DFT (PBE) run on ordered Si₀.₅Ge₀.₂₅Sn₀.₂₅ (#160), Mg atom occupying a Sn lattice site (Mg_Sn), 1 out of 7 finished: density of states within about 0.4 eV of the Fermi level = 0.159 states/eV per atom
PBE+D3(BJ) run on Hf₂SSeTe₂ (#8) finished: density of states within about 0.4 eV of the Fermi level = 0.184 states/eV per atom
PW91 run on wurtzite InSb(10-10) surface (#186), 15.9 Å thick layer (remark: doubtful: it includes the strain energy of another functional's geometry) finished: surface energy = 0.35 J/m2
PET-OMat-S (machine-learned potential) run on FePd (#166) finished: bulk modulus = 158 GPa
r2SCAN meta-GGA run on Ba2F2BrI (P4mm) finished: mean electronic relative permittivity = 3.230, long-wavelength refractive index (mean over directions) = 1.797, birefringence (extraordinary less ordinary index) = -0.036
DFT-LDA run on SrZrTe₆ (#38), 2D sheet, 1L finished: density of states within about 0.2 eV of the Fermi level = 0.361 states/eV per atom
HSE06 hybrid DFT run on beta-Ge3N4 (P63/m), (0001) surface, 6.2 Å film finished: calculated smallest direct gap = 2.349 eV
r2SCAN meta-GGA run on ordered TiGe₀.₅Si₁.₅ (#5), neutral Si vacancy (V_Si) (next to 5 Si and 5 Ti), 36-atom cell, chemical potentials of the pure elements (remark: doubtful: it includes the strain energy of another functional's geometry) finished: formation energy = 2.30 eV
DFT (PBE) run on willemite-II Si₃N₄, Ga atom occupying a Si lattice site (Ga_Si), 1 out of 12 finished: lattice constant a = 6.537 Å, mean distance from the doped site to its 4 nearest neighbours = 1.919 Å, change in volume per atom = 2.248 %
DFT-LDA run on Nb2O5 (Pmmn), (010) surface, 19.3 Å film (remark: doubtful: it includes the strain energy of another functional's geometry) finished: surface energy = 0.99 J/m2
r2SCAN meta-GGA run on ordered Ta₀.₇₅Nb₀.₂₅ (#225) finished: bulk modulus = 195 GPa
DFT (PBEsol) run on ThTc₂Si₂ (#139), Sn atom occupying a Si lattice site (Sn_Si), biaxially strained by +1.6% in the ordered crystal's own (001) plane, 1 out of 10 finished: density of states within about 0.4 eV of the Fermi level = 0.888 states/eV per atom
HSE06@PBE run on sphalerite ZnSe(110) surface, 8.0 Å thick layer finished: calculated smallest direct gap = 2.870 eV; vs experimental value: bulk ZnSe (cubic, F-43m): band gap 2.6 eV
r2SCAN meta-GGA run on NbP (#109), Se atom occupying a P lattice site (Se_P), dopant: Se, 10% finished: lattice constant a = 3.350 Å, lattice constant c = 11.47 Å, mean distance from the doped site to its 6 nearest neighbours = 2.598 Å, change in volume per atom = 1.005 %
TPSS run on ThPdSn(110) surface (#216), 14.2 Å thick layer finished: electron affinity = 3.29 eV
DFT (PBEsol) run on Sc₂S₃ (#70), Pb atom occupying a Sc lattice site (Pb_Sc) (site 2 of 2), 1 out of 16 finished: lattice constant a = 7.401 Å, lattice constant b = 10.39 Å, lattice constant c = 21.89 Å, mean distance from the doped site to its 6 nearest neighbours = 2.714 Å, change in volume per atom = 2.375 %
DFT (PBEsol) run on MnAu (#221), Cu atom occupying a Mn lattice site (Cu_Mn), 1 out of 16 (remark: not the ground state) finished: substitution energy = -0.29 eV
DFT (PBE) run on ZrN (#139), neutral H interstitial (Hᵢ), (001)-oriented, in-plane biaxial strain of +3%, supercell size 32 atoms finished: density of states within about 0.4 eV of the Fermi level = 0.335 states/eV per atom
DFT (PBEsol) run on CrB-type WB, neutral C interstitial (Cᵢ), 28-atom supercell, W-rich conditions finished: formation energy = 4.15 eV
DFT-LDA run on cubic Li₃Sb, neutral H interstitial (Hᵢ), 32-atom supercell, Sb-rich conditions finished: formation energy = 0.95 eV
MACE-MPA-0 (machine-learned potential) run on Mg₂Zn₃CdO₆ (#8) finished: bulk modulus = 112 GPa
optB88-vdW run on Bi₃SbSeTe₅ (#8) finished: calculated smallest direct gap = 0.216 eV
DFT (PBEsol) run on CoAgAl₂(110) surface (#123), 4.0 Å thick layer (remark: doubtful) finished: spin polarisation near the Fermi level = -11.48 %
PET-OMAD-S (machine-learned potential) run on InGa₂AsP₂ (#99) finished: elastic constant C44 = 15.64 GPa, highest zone-centre vibration of the computed cell = 298.7 cm⁻¹, energy of mixing from In3AsP2 and Ga3AsP2 in the P4mm structure = 23.83 meV/atom
r2SCAN meta-GGA run on CrB-type ThIr, Ga atom occupying an Ir lattice site (Ga_Ir), 1 out of 12 (remark: doubtful: the average over energy may be far from the value at the Fermi level itself, and can even change the other way) finished: density of states within about 0.4 eV of the Fermi level = 0.576 states/eV per atom
DFT (PBEsol) run on B₂NP (#160), neutral B antisite on the P site (B_P), 52-atom cell, chemical potentials of the pure elements finished: formation energy = 0.51 eV
DFT (PBEsol) run on Li2BrI (P3m1), neutral Br vacancy, 36-atom cell finished: net spin moment of the cell = 1 μB, largest spin moment on one atom = 0.029 μB
DFT-LDA run on NiSnO₂Cl₂ (#25), 2D sheet, 1L finished: largest spin moment on one atom = 1.476 μB
vdW-DF2 run on Sr₂LaTaAs₄(100) surface (#12), 7.1 Å thick layer finished: calculated band gap = 0.00 eV
DFT-LDA run on ZrC (#194), B atom occupying a C lattice site (B_C), 1 out of 16 finished: density of states within about 0.4 eV of the Fermi level = 0.162 states/eV per atom
r2SCAN meta-GGA run on TaWO₄ (#187), vanadium atom occupying a Ta lattice site, 1 out of 4 (remark: doubtful: it includes the strain energy of another functional's geometry) finished: substitution energy = -0.47 eV
revPBE run on La₂Pd₄CdPb(10-10) surface (#164), 8.1 Å thick layer finished: work function = 3.17 eV